We ran rev-vdW-DF2 on Co(CH2CHCH2) on Co/Si-terminated CoSi(100) with 15.4 preadsorbed Si atoms per nm² (A = 1.17 nm²) (remark: the surface itself rearranges; the layer rearranges into a higher form than its reference, and a lower one may exist) and found that its shortest Co–Si bond length between adsorbate and surface is 2.18 angstrom, its shortest C–Si bond length between adsorbate and surface is 1.91 angstrom, its maximum Co-C bond length within the adsorbate is 2.12 angstrom, its maximum C-H bond length within the adsorbate is 1.10 angstrom and its max. C-C bond length (adsorbate) is 1.51 angstrom.
When Co(acac)2 adsorbed on Si-terminated CoSi2(111) precovered with 4.0 Si per nm² (1.49 nm² cell, acac: acetylacetonate) is calculated with rev-vdW-DF2, the shortest Co–Si bond length between adsorbate and surface is 2.32 angstrom, the shortest Co-Co bond length at the adsorbate/surface interface is 2.79 angstrom, the shortest O–Si bond length between adsorbate and surface is 1.79 angstrom, the max. C-C bond length (adsorbate) is 1.51 angstrom, the maximum Co-O bond length within the adsorbate is 2.22 angstrom and the maximum C-O bond length within the adsorbate is 1.36 angstrom.